DFT results

With SevenNet-0 (machine-learned potential), we obtain for KNaTaNbO6 (space group Pmmm, no. 47) a ΘD (elastic) of 600.4 K.